Calculated properties

Ti2C (Fd-3m), Ge substituting for Ti, 1 in 32
functional: HSE06
remark: doubtful: it includes the strain energy of another functional's geometry
substitution energy: 3.1 eV

TiAgAl₂ (I4̄m2)
functional: HLE17
D(E) averaged from about 0.2 eV below to about 0.2 eV above EF: 0.891 states/eV per atom
⟨vF⟩: 3.252 10⁵ m/s

PbCdSn2S4 (C2/m)
functional: HSE06
calculated bandgap: 0.8 eV

ordered PbSe₀.₅Te₀.₅(001) surface (P4/nmm), 12.6 Å thin film
functional: PBEsol
E_vac − E_CBM: 3.9 eV

Ag₂AlTe₃(010) surface (Cc), 13.3 Å thin film
functional: PBEsol
surface energy σ: 0.4 J m⁻²

MgScPtAu (F-43m)
functional: PBEsol
D(E) averaged from about 0.2 eV below to about 0.2 eV above EF: 0.486 states/eV per atom
⟨vF⟩: 7.975 10⁵ m/s
polycrystalline shear modulus in the Voigt-Reuss-Hill approximation: 39.79 GPa
E_VRH: 107.8 GPa
c11: 153.1 GPa
c12: 109.5 GPa

SrNiIn₄(110) surface (Cmcm), 12.9 Å thin film
functional: r2SCAN+rVV10
D(E) averaged from about 0.2 eV below to about 0.2 eV above EF: 0.420 states/eV per atom

Au₃Ag (I4/mmm), indium incorporated on the gold sublattice (site 1 of 2), on 1 of 24 sublattice sites
functional: r2SCAN+rVV10+SOC
D(E) averaged from about 0.4 eV below to about 0.4 eV above EF: 0.284 states/eV per atom

ZnIn₃AsSe₄ (P1), germanium incorporated on the indium sublattice (site 2 of 3), on 1 of 12 sublattice sites
functional: vdW-DF-cx
remark: doubtful: it includes the strain energy of another functional's geometry
substitution energy: 1.3 eV

Ti₂Pt₂In(100) surface (P4/mbm), 7.4 Å thin film
functional: r2SCAN
D(E) averaged from about 0.2 eV below to about 0.2 eV above EF: 0.889 states/eV per atom

T-yttrium tantalate
functional: MN12-SX
median optical transition energy: 10.75 eV

VNiP (P6̄2m), oxygen incorporated on the phosphorus sublattice (3-fold site), on 1 of 9 sublattice sites
functional: r2SCAN
D(E) averaged from about 0.4 eV below to about 0.4 eV above EF: 0.885 states/eV per atom